CdAl2S2O2 in Imma; SCAN (remark: doubtful: it includes the strain energy of another functional's geometry); ΔH_mix relative to CdAl₂O₄ (Fd3̄m) and CdAl₂S₄ (Fd3̄m): 214.9 meV/atom